{"formula": "iridium copper oxide IrCuO4", "sg": "No. 65", "xc": "PBEsol+SOC", "density of states within about 0.2 eV of the Fermi level [states/eV per atom]": 0.734, "largest spin moment on one atom [μB]": 0.090, "largest orbital moment on one atom, in size [μB]": 0.009}
{"formula": "ScPd2Ga4 intermetallic", "sg": "No. 166", "case": "-2% uniaxial strain parallel to [11-20]", "xc": "PBEsol", "density of states within about 0.2 eV of the Fermi level [states/eV per atom]": 0.340, "energy relative to the unstrained cell [meV/atom]": 2.348, "uniaxial stress, positive in tension [GPa]": -2.276}
{"formula": "Au5Zn4Al", "sg": "P4/mmm", "case": "on the lattice of Pd5Zn4Al", "xc": "HSE06", "density of states within about 0.2 eV of the Fermi level [states/eV per atom]": 0.189}
{"formula": "ditungsten boride", "sg": "No. 140", "case": "+1.8% shear deformation between [001] and [100]", "xc": "rev-vdW-DF2", "density of states within about 0.2 eV of the Fermi level [states/eV per atom]": 0.573}
{"formula": "NiAs-type niobium monosulfide", "sg": "No. 194", "case": "+3% uniaxial strain parallel to [1-100]", "xc": "HLE17", "density of states within about 0.2 eV of the Fermi level [states/eV per atom]": 0.736, "mean Fermi velocity [10⁵ m/s]": 4.862}
{"formula": "titanium tin tantalum sulfide TiSnTaS6", "sg": "No. 156", "xc": "r2SCAN", "density of states within about 0.2 eV of the Fermi level [states/eV per atom]": 0.304}
{"formula": "yttrium scandium oxide Y2Sc2O", "sg": "No. 123", "case": "under 6 GPa pressure", "xc": "PBEsol", "density of states within about 0.2 eV of the Fermi level [states/eV per atom]": 0.988}
{"formula": "NbRhAu intermetallic", "sg": "No. 107", "xc": "PBEsol+SOC", "density of states within about 0.2 eV of the Fermi level [states/eV per atom]": 0.659}
{"formula": "nickel tin antimonide Ni2SnSb", "sg": "No. 187", "case": "+0.75% (11-20) biaxial strain", "xc": "LAK", "density of states within about 0.2 eV of the Fermi level [states/eV per atom]": 0.513, "mean Fermi velocity [10⁵ m/s]": 6.341, "energy relative to the unstrained cell [meV/atom]": 1.269, "mean in-plane stress, positive in tension [GPa]": 1.230}
{"formula": "tin cadmium mercury selenide Sn2CdHgSe4", "sg": "No. 10", "xc": "BLYP", "density of states within about 0.2 eV of the Fermi level [states/eV per atom]": 0.149}
{"formula": "manganese niobium oxide MnNbO3", "sg": "No. 148", "xc": "PBEsol", "density of states within about 0.2 eV of the Fermi level [states/eV per atom]": 0.281, "spin polarisation near the Fermi level [%]": -80.40, "largest spin moment on one atom [μB]": 4.058}
{"formula": "Mo3Cr2 intermetallic", "sg": "No. 123", "case": "+2.4% axial strain along [001] at fixed cross-section", "xc": "OFR2", "density of states within about 0.2 eV of the Fermi level [states/eV per atom]": 0.633, "energy relative to the unstrained cell [meV/atom]": 11.06, "uniaxial stress, positive in tension [GPa]": 10.78}
{"formula": "niobium nickel silicide NbNiSi3", "sg": "No. 65", "case": "+1.6% uniaxial strain parallel to [001]", "xc": "r2SCAN", "density of states within about 0.2 eV of the Fermi level [states/eV per atom]": 0.465, "energy relative to the unstrained cell [meV/atom]": 2.322, "uniaxial stress, positive in tension [GPa]": 3.272}
{"formula": "FeCo4Sn5", "sg": "P4/mmm", "xc": "r2SCAN", "density of states within about 0.2 eV of the Fermi level [states/eV per atom]": 0.330, "spin polarisation near the Fermi level [%]": -19.36, "largest spin moment on one atom [μB]": 1.443}
{"formula": "Co3Ni intermetallic", "sg": "No. 166", "case": "-3% (0001) biaxial strain", "xc": "OFR2", "density of states within about 0.2 eV of the Fermi level [states/eV per atom]": 0.920, "mean Fermi velocity [10⁵ m/s]": 3.514, "spin polarisation near the Fermi level [%]": -69.41, "largest spin moment on one atom [μB]": 1.661}
{"formula": "PbHg2SSe2", "sg": "No. 156", "xc": "r2SCAN", "density of states within about 0.2 eV of the Fermi level [states/eV per atom]": 0.148}
{"formula": "CaCo2Sn2 intermetallic", "sg": "No. 139", "xc": "MS0", "density of states within about 0.2 eV of the Fermi level [states/eV per atom]": 0.354}
{"formula": "yttrium disilicide", "sg": "No. 191", "case": "+2% axial strain along [0001] at fixed cross-section", "xc": "PBEsol", "density of states within about 0.2 eV of the Fermi level [states/eV per atom]": 0.579, "mean Fermi velocity [10⁵ m/s]": 7.012, "energy relative to the unstrained cell [meV/atom]": 3.031, "uniaxial stress, positive in tension [GPa]": 2.596}
{"formula": "Nb3Co3Al2 intermetallic", "sg": "No. 155", "xc": "LDA", "density of states within about 0.2 eV of the Fermi level [states/eV per atom]": 0.823}
{"formula": "potassium scandium ruthenium oxide KScRu2O6", "sg": "No. 123", "case": "under 12 GPa pressure", "xc": "vdW-DF-cx", "density of states within about 0.2 eV of the Fermi level [states/eV per atom]": 0.603}
{"formula": "Ti5Ta4Co intermetallic", "sg": "No. 123", "xc": "PBEsol", "density of states within about 0.2 eV of the Fermi level [states/eV per atom]": 1.511}
{"formula": "Sr2Pt4Ga3Al intermetallic", "sg": "No. 115", "xc": "LAK", "density of states within about 0.2 eV of the Fermi level [states/eV per atom]": 0.479}
{"formula": "Fe6GaTl", "sg": "P4/mmm", "case": "+1.5% biaxial strain in the (001) plane, other dimensions held", "xc": "HSE06", "density of states within about 0.2 eV of the Fermi level [states/eV per atom]": 0.417, "spin polarisation near the Fermi level [%]": -40.06, "largest spin moment on one atom [μB]": 3.020}
{"formula": "chromium zinc oxide CrZnO2", "sg": "No. 166", "xc": "PBEsol", "density of states within about 0.2 eV of the Fermi level [states/eV per atom]": 0.337, "mean Fermi velocity [10⁵ m/s]": 3.666, "spin polarisation near the Fermi level [%]": 56.45, "largest spin moment on one atom [μB]": 2.525}